DFT results

Within r²SCAN on r²SCAN+rVV10 geometries, a C atom (in C4FeO4; bonded to O and Fe; C-O 1.15 Å, C-Fe 1.79 Å; one of 2 alike) of the adsorbed product of the step Fe(CO)5 → Fe(CO)4* + CO on hydroxyl-covered (0001) face of alpha-Al2O3 bearing 15.3 bridged OH groups per square nanometre (at a coverage of 0.73/nm²) (remark: the product may have lower forms) is found to have a Bader charge of C (ground state) of 0.98 e.
Within r²SCAN on r²SCAN+rVV10 geometries, a C atom (in a molecule with no bond to the surface; bonded to 3 H and O; one of 3 alike) of intact adsorbed B(OMe)3 on α-cristobalite SiO2(101) surface with 4.9 single silanol groups per nm² (at a coverage of 0.61/nm²) is found to have a Bader charge of C (ground state) of 0.45 e, a Bader charge of C (with the core hole, counting its charge) of -0.57 e, an adsorbate's gain of Bader electrons with the core hole (which overstates the charge transfer) of 0.06 and a range of the initial-state C 1s shifts over the like atoms (highest less lowest) of 0.28 eV.
A nearest-neighbor F_i–Vac_Si pair in 4H-SiC (4H polytype, charge -3, on the Si site with 4 C at 1.88 to 1.89 Å, atom: C with 1 F at 1.42 Å and 3 Si at 1.86 to 1.89 Å, 1.4 Å from the defect) was studied in r2SCAN meta-GGA, where its Bader charge of C (ground state) equals -1.49 e and its change in the Bader charge of C (from the perfect crystal) equals 1.24 e.